Simulation summary

We ran a mean-field microkinetic model on RPBE//rev-vdW-DF2 (worse than guessing on published processes) on thermal ALD of CuAl2 on Al/Cu-terminated θ-CuAl2(101) from [Cu(iPr-amd)]2, then Al(CH3)2Cl, then H2 (doses: 10 Pa for 2 s then 100 Pa for 10 s then 100 Pa for 10 s, with 5 s purges, iPr-amd: N,N'-diisopropylacetamidinate) (remark: this model missed its lab check; growth from the precursor alone may be false; the precursor already loosens a ligand as it lands; the model has no sink for the precursor's carbon, so any that stays limits growth; saturation is unsure, as dense layers rebuild the surface; growth, off the film's composition, with solid AlN favoured; the co-reactant alone keeps depositing its own metal) and found that its net Al GPC at 400 °C is 10 atoms/nm² and its net Cu GPC at 400 °C is 7.8 atoms/nm².
When Si3Ge in the P-4m2 structure with 1.04% substitution of Si by C (3.8×10²⁰ cm⁻³) (ordered alloy, neutral dopants repeated periodically, site with 4 Si neighbors, r2SCAN lattice constants of the undoped host, site symmetry -42m, SOC neglected) is calculated with LAK on r²SCAN geometries (remark: not checked against measurements; another form is close in energy, and other methods may prefer it), the number of mobile carriers per dopant in the bands of the host is 0.00.
When Mo(PF3)6 (g) + 6 H2 (g) = Mo (s) + 4 PF3 (g) + 2 PH3 (g) + 6 HF (g) is calculated with rev-vdW-DF2 (remark: this method missed its lab check, putting depositions too far uphill), the ΔG_rxn (300 °C, each gas at 1 bar) is 0.46 eV and the ΔG_rxn (400 °C, each gas at 1 bar) is -0.46 eV.
When randomly placed V atoms on Ru sites in Ru in P63/mmc (3.1 per 100 lattice sites, atoms at rest, averaged over directions) is calculated with PBEsol + Kubo-Greenwood, the electrical resistivity in the T → 0 limit is 6.4 μΩ-cm and the concentration-normalised residual resistivity of the defects is 2.0 μΩ cm per % of sites.
We ran r²SCAN on HSE06 geometries on the point defect Sr_Al in aluminum nitride (Q = 0, S = 1/2, point group ~Cs) and found that its net spin magnetization summed over all Al sites is -0.01 electrons, its net spin magnetization summed over all N sites is 0.95 electrons and its net spin magnetization summed over all Sr sites is 0.05 electrons.
When AlSb (space group F-43m) doped with 5.4×10²⁰ cm⁻³ Be occupying 3.12% of the Al sublattice (periodic dopant array, charge state q = 0, cell fixed to the undoped r2SCAN+rVV10 lattice, no SOC) is calculated with DFT-r2SCAN (remark: not checked against measurements), the band velocity at E_F normalised to the undoped value after correction for band folding by the dopant array is 1, the retained spectral weight (unfolded band, Fermi surface) is 98 %, the Be contribution to the band at the Fermi level is 0.8 % and the contribution of the replaced host atom to the band at the Fermi surface before doping is 0.4 %.
We ran DFT-r2SCAN on planar-constrained hexagonal h-ZnO with 8.33% of the cations replaced by Na and 8.33% by In (0 GPa, Zn40Na4In4O48 quasirandom supercell, single configuration) (remark: not checked against measurements) and found that its energy relative to the wurtzite phase is 70.0 meV per formula unit.
When the point defect Al_i in alpha-germanium telluride is calculated with DD-RSH-CAM (remark: a charge may not be stable; a lower state may be missing; this method missed its lab check), the maximum stable charge state is 3 e.